A vacancy on the Si sublattice in ordered CdGe₀.₅Si₀.₅P₂ [I-4] was studied in r2SCAN with HSE06 band edges, where its (-/2-) charge transition level above the VBM equals 1.62 eV, its (-/2-) charge transition level below the CBM equals 0.46 eV, its (2-/4-) charge transition level above the VBM equals 1.95 eV and its (2-/4-) charge transition level below the CBM equals 0.13 eV.
Within DD-RSH-CAM, a vacancy on the Ba sublattice in RbBaScSi₃O₉ [P2₁/c] (remark: further charges may be stable) is found to have a (0/-) charge transition level above the VBM of 1.97 eV, a (0/-) charge transition level below the CBM of 6.75 eV, a (-/2-) charge transition level above the VBM of 2.93 eV and a (-/2-) charge transition level below the CBM of 5.78 eV.
Within DFT-HSE06, the B-vacancy pair (B_Si–V_O) in quartz (silicon(IV) oxide) [P3₂21] is found to have a (+/0) charge transition level above the VBM of 4.62 eV, a (+/0) charge transition level below the CBM of 3.16 eV, a (0/-) charge transition level above the VBM of 5.24 eV and a (0/-) charge transition level below the CBM of 2.55 eV.
An interstitial Ar atom in monoclinic hafnium(IV) oxide was studied in r2SCAN with HSE06 band edges, where its (2+/0) charge transition level above the VBM equals 1.49 eV, its (2+/0) charge transition level below the CBM equals 4.20 eV, its (0/-) charge transition level above the VBM equals 5.28 eV and its (0/-) charge transition level below the CBM equals 0.41 eV.
A Li atom occupying a Zn lattice site in ordered ZnSe₀.₈₇₅S₀.₁₂₅ [F-43m] (16e site (0.62, 0.62, 0.62)) was studied in r2SCAN with HSE06 band edges, where its (0/-) charge transition level above the VBM equals 0.12 eV and its (0/-) charge transition level below the CBM equals 2.35 eV.
The Hf-Zn pair (Hf_Al–Zn_Al) in sapphire (aluminum(III) oxide) was studied in PBE0 (remark: Hf_Al–Zn_Al(-2) is lower with its parts further apart), where its (-/2-) charge transition level above the VBM equals 8.08 eV.
Within DFT-HSE06, an interstitial H atom in Cu₃Ga₃SiSe₈ [P-4] is found to have a (+/-) charge transition level above the VBM of 1.20 eV and a (+/-) charge transition level below the CBM of 0.78 eV.
A Fe atom occupying a Cd lattice site in ordered CdSe₀.₇₅S₀.₂₅ [Pmn2₁] (at (0, 0.83, 0.48), Wyckoff 2a) was studied in DFT-HSE06, where its (+/0) charge transition level above the VBM equals 0.47 eV and its (+/0) charge transition level below the CBM equals 1.26 eV.